DFT results

With r2SCAN, we obtain for Pd substituting for Ti in rock-salt TiN (Fm-3m) (6.25% Pd) an average DOS within approximately ±0.4 eV of the Fermi level of 0.471 states/eV per atom.
Calculations on neutral Ag_Pd in Ag3Pd4Te (I4/mmm, no. 139) (32-atom host supercell) with PBEsol yield an average DOS within approximately ±0.4 eV of the Fermi level of 0.438 states/eV per atom.
Calculations on Cd substituting for Ga in CaZn2GaSi (I-4m2) (1 in 5) with AM05 yield an average DOS within approximately ±0.4 eV of the Fermi level of 0.274 states/eV per atom.
With r2SCAN, we obtain for neutral Li_i in F6HgLiRb (P312, no. 149) (27-atom host supercell) an average DOS within approximately ±0.4 eV of the Fermi level of 0.437 states/eV per atom.
Calculations on C5Hf2NbTi2 (R-3m, no. 166) with HSEsol yield an average DOS within approximately ±0.4 eV of the Fermi level of 0.166 states/eV per atom.
With r2SCAN, we obtain for neutral V_Ru (site 1 of 3) in NbRu6Ta2Ti3 (I4mm, no. 107) (24-atom host supercell) an average DOS within approximately ±0.4 eV of the Fermi level of 0.694 states/eV per atom.
Calculations on O_N (site 2 of 2) in N6Sc5Zr (C2/m, no. 12) (1 of 18 replaced) with HSE03 yield an average DOS within approximately ±0.4 eV of the Fermi level of 0.147 states/eV per atom.
With BEEF-vdW, we obtain for neutral V_Ni (5-fold site) in Ni3RhSb4Sr2 (P-4m2, no. 115) (30-atom host supercell) an average DOS within approximately ±0.4 eV of the Fermi level of 0.619 states/eV per atom.
Calculations on Cu4Hf3Si2 (P-62m, no. 189) with HISS yield an average DOS within approximately ±0.4 eV of the Fermi level of 0.242 states/eV per atom.
With HISS, we obtain for Mo3Ti4 (C2/m, no. 12) an average DOS within approximately ±0.4 eV of the Fermi level of 0.887 states/eV per atom.
Calculations on Ag7AuHf2 (Amm2, no. 38) with LDA yield an average DOS within approximately ±0.4 eV of the Fermi level of 0.499 states/eV per atom and an enthalpy of mixing ΔH_mix from the I4/mmm end members HfAu4 and HfAg4 of 14.23 meV atom⁻¹.
Calculations on a neutral Si vacancy (next to 2 Si, 4 Ta and 2 Ti) in TiTa2VSi8 (C2) (36-atom cell) with rev-vdW-DF2 yield an average DOS within approximately ±0.4 eV of the Fermi level of 0.417 states/eV per atom.
With HSE06, we obtain for AlNb2Sc (P4/mmm, no. 123) an average DOS within approximately ±0.4 eV of the Fermi level of 0.616 states/eV per atom.
Calculations on Ge2Ti3Zr (Fmm2, no. 42) with SCAN yield an average DOS within approximately ±0.4 eV of the Fermi level of 0.952 states/eV per atom.
With PBEsol, we obtain for HfNb2WSi2 (Fmm2) an average DOS within approximately ±0.4 eV of the Fermi level of 0.660 states/eV per atom, a Voigt–Reuss–Hill shear modulus of 108.0 GPa, an isotropic Young's modulus in the Voigt–Reuss–Hill (VRH) scheme of 275.8 GPa, a Poisson's ratio νH in the Hill approximation of 0.277, a longitudinal sound speed in the polycrystalline material of 5.789 km s⁻¹ and a polycrystalline shear wave velocity of 3.214 km s⁻¹.
Calculations on AsAuPd5 (P4/mmm, no. 123) with r2SCAN yield an average DOS within approximately ±0.4 eV of the Fermi level of 0.491 states/eV per atom.